Calculated properties

An O atom (bonded to 2 In, 1 Ga and 1 Zn at 1.89 to 2.21 Å) in amorphous InGaZnO4 quenched at 270 K/ps (defect-free, quenched sample 8) was studied in HSE06 on r2SCAN geometries (remark: such values missed their lab check; a learned potential made the glass), where its ¹⁷O C_Q equals 2.92 MHz.